First-principles data

When Ag2Ba (11-20) [P6/mmm] (7.2 Å film) is calculated with r²SCAN, the work function is 2.93 eV.

We ran rMS-RPBEl on a film, in (110) orientation, of In2Ir (about 9 Å thick, with Sn for the outermost In) and found that its work function is 4.36 eV.

When a film, in (001) orientation, of IrBaAs2 (about 11 Å thick (on the ordered crystal's own axes), with Ni for the outermost Ir) is calculated with HISS, the work function is 3.52 eV.

When CdZr (001) [P4/nmm] (8.9 Å film) is calculated with r²SCAN, the work function is 3.93 eV.

We ran HSE06 on Al2BaGe2 (100) [I4/mmm] (4.3 Å film) and found that its work function is 3.80 eV.

We ran LDA on TaLiO2 (11-20) [P6_3/mmc] (4.3 Å film) and found that its work function is 2.99 eV.

When MnMg3O4 (100) [I4/mmm] (6.4 Å film) is calculated with PBEsol (remark: not the ground state), the work function is 2.24 eV.

We ran PBEsol on Ga3Zr5 (101) [I4/mcm] (11.9 Å film) and found that its work function is 3.75 eV.

When AgFeY3 (010) [P2_1/m] (5.7 Å film) is calculated with r²SCAN, the work function is 2.87 eV.

When the (100) surface of In5PAs4 [I4/mmm] (4.0 Å film) is calculated with r2SCAN+SOC, the work function is 4.72 eV.

We ran r2SCAN+rVV10 on Fe substituting for Nb in a sheet of NbTe2 (1 in 12) (remark: doubtful: the cells may be in different spin or electronic states, so their differences needn't come from the stated change) and found that its work function is 5.05 eV.

When CrMo2 (0001) [P-3m1] (7.9 Å film) is calculated with PBEsol, the work function is 4.03 eV.